Calculated properties

- CaSnF6 [R-3]: DFT (PBE) (remark: doubtful) cell volume per atom 19 A^3/atom
- La2AlLuO6 [Pm, monoclinic]: DFT (PBE) hole eff. mass (directional harmonic avg.) 2.696 m0
- ordered Ge0.25Si0.75 [Cm, monoclinic]: hybrid DFT (HSE06) calculated bandgap 1.0 eV
- Y2CuO4 [I4/mmm, tetragonal], at 6 GPa: DFT (PBEsol) (remark: doubtful) DOS near E_F (about ±0.2 eV) 0.095 states/eV per atom